{"compound": "α-cristobalite SiO2(101) surface with 4.9 single silanol groups/nm²", "system": "reaction O-AlH2(NEtMe2)* + H2O → O-AlH(OH)(NEtMe2)* + H2 (co-reactant's ligand exchange; following O-H* + AlH3(NEtMe2) → O-AlH2(NEtMe2)* + H2; the grafted Al is bonded to one O of the surface), computational cell spanning 1.63 nm^2", "method": "RPBE//r2SCAN+rVV10", "remark": "r2SCAN+rVV10 missed its lab check on barriers", "activation barrier (from the adsorbed state) [eV]": 0.79, "transition-state energy (relative to the separated reactants) [eV]": 0.40, "reverse barrier (from the adsorbed products) [eV]": 1.62}
{"compound": "Ge(100)-(2×1), with one H on each dimer atom", "system": "reaction Ge-H* + SiH2(NEt2)2 → Ge-NEt2* + SiH3(NEt2) (ligand's swap with surface hydrogen), 1.28 nm² cell", "method": "ωB97M-V//r2SCAN+rVV10", "remark": "not checked against measurements; a lower path may exist", "activation barrier (from the adsorbed state) [eV]": 1.67, "transition-state energy (relative to the separated reactants) [eV]": 0.89, "reverse barrier (from the adsorbed products) [eV]": 0.98, "overall barrier (largest rise from any state to a later one, desorption included) [eV]": 1.67}